Within WC, Bi replacing Sn ($\mathrm{Bi_{Sn}}$) (site 2 of 2) in As4 Be1 Cd1 Sn2 (#82) (1-in-8 replacement) is found to have a theoretical energy gap between occupied and unoccupied states of 0.000 eV.
Cu replacing Ni ($\mathrm{Cu_{Ni}}$) in K2NiF4-type Rb$_{2}$NiF$_{4}$ (1-in-4 replacement) was studied in DFT-PBEsol, where its theoretical energy gap between occupied and unoccupied states equals 0.000 eV.
Within DFT-PBEsol, Sb substituting for S (site 1 of 2) in a sheet of ZrS2Br2 (8.33% Sb) is found to have a theoretical energy gap between occupied and unoccupied states of 0.358 eV.
Within DFT (LDA), Si5Ge3Sn2 (Imm2) is found to have a theoretical energy gap between occupied and unoccupied states of 0.017 eV.
Within DSH, a neutral F vacancy in LiRaFeF6 (P312) (27-atom cell) is found to have a theoretical energy gap between occupied and unoccupied states of 5.238 eV, a net spin magnetic moment per cell of 14 Bohr magnetons and a maximum atom-resolved spin moment of 4.477 Bohr magnetons.
Within HISS, a neutral Sc vacancy defect ($\mathrm{Vac_{Sc}}$) in Ca1 N4 Sc2 Si1 (#63) (supercell of 48 atoms) is found to have a theoretical energy gap between occupied and unoccupied states of 0.045 eV, a net spin magnetic moment per cell of 3 Bohr magnetons and a maximum atom-resolved spin moment of 0.751 Bohr magnetons.
Within DFT (LDA), Al substituting for Sn (site 2 of 2) in SnSiGe2 (Pmc21) (1 in 8) is found to have a theoretical energy gap between occupied and unoccupied states of 0.000 eV.
Within DFT-PBEsol, a neutral Ga vacancy (site 2 of 7) in InGa7AsSb7 (R3m) (48-atom cell) is found to have a theoretical energy gap between occupied and unoccupied states of 0.000 eV.
Cd1 Hg6 Te7 (#1) was studied in AM05, where its theoretical energy gap between occupied and unoccupied states equals 0.000 eV.
Co replacing As ($\mathrm{Co_{As}}$) (8-fold site) in As2 Nb1 (#12) (1-in-24 replacement) was studied in HISS, where its theoretical energy gap between occupied and unoccupied states equals 0.026 eV.
Cu2ZnSnSe4 (I-42m) was studied in DFT-HSE06, where its theoretical energy gap between occupied and unoccupied states equals 0.714 eV.
Within DFT (LDA), Zr substituting for Pt in half-Heusler TiPtGe (F-43m) (1 in 8) (remark: doubtful: the moment doesn't fit the electron count, so bands are partly filled on this k-mesh) is found to have a theoretical energy gap between occupied and unoccupied states of 0.000 eV.
Within DFT-PBEsol, As3 Ga1 In3 Sb1 (#38) is found to have a theoretical energy gap between occupied and unoccupied states of 0.000 eV.
A neutral Sb antisite on the In site ($\mathrm{Sb_{In}}$) (site 4 of 4) in Al1 As1 In2 Sb2 (#6) (supercell of 24 atoms) was studied in DFT-PBEsol, where its theoretical energy gap between occupied and unoccupied states equals 0.000 eV.
Nb replacing Ta ($\mathrm{Nb_{Ta}}$) in As1 Ta1 (#109) (1-in-18 replacement) was studied in DFT-r2SCAN, where its theoretical energy gap between occupied and unoccupied states equals 0.000 eV.
P replacing S ($\mathrm{P_{S}}$) in Au1 Li1 S2 (#12) (dopant: P, 8.33%) was studied in DFT-PBEsol, where its theoretical energy gap between occupied and unoccupied states equals 0.000 eV.
Zn substituting for Li in LiTlSSe (I212121) (25% Zn) was studied in DFT-HSE06, where its theoretical energy gap between occupied and unoccupied states equals 0.000 eV.
A neutral P vacancy defect ($\mathrm{Vac_{P}}$) (next to 4 Ga) in As2 Ga3 In1 P2 (#38) (supercell of 32 atoms) was studied in DFT-PBEsol, where its theoretical energy gap between occupied and unoccupied states equals 0.000 eV.
As2 In6 P4 Sb1 Sn1 (#5) (dopants far apart) was studied in DFT-PBEsol, where its theoretical energy gap between occupied and unoccupied states equals 0.000 eV.
Within DFT-HSE06, Sn replacing Ga ($\mathrm{Sn_{Ga}}$) in Al3 Ga1 P3 Sb1 (#156) (1-in-4 replacement) is found to have a theoretical energy gap between occupied and unoccupied states of 0.000 eV.
A neutral In antisite on the P site ($\mathrm{In_{P}}$) (site 4 of 6) in As2 Ga1 In7 P6 (#6) (supercell of 32 atoms) was studied in DFT-HSE06, where its theoretical energy gap between occupied and unoccupied states equals 0.000 eV.
Within rev-vdW-DF2, Br replacing Se ($\mathrm{Br_{Se}}$) (site 6 of 6) in Ga1 In7 Se6 Te2 (#6) (1-in-12 replacement) is found to have a theoretical energy gap between occupied and unoccupied states of 0.000 eV.
As2 In6 P1 Sb3 (#8) was studied in DFT-PBEsol (remark: doubtful: it relaxed to a cell whose proportions differ from the given one's by over 8%), where its theoretical energy gap between occupied and unoccupied states equals 0.000 eV.
Dy1 K3 O8 V2 (#164) was studied in DFT-HSE06 (remark: not the ground state), where its theoretical energy gap between occupied and unoccupied states equals 4.552 eV and its maximum atom-resolved spin moment equals 4.910 Bohr magnetons.